Within SevenNet-l3i5 (machine-learned potential), ordered MgS0.25Se0.5Te0.25 (C222) (C222 atomic arrangement) is found to have a transverse sound velocity vt of the polycrystalline aggregate of 2.280 km s⁻¹ and a ΘD (elastic) of 252.0 K.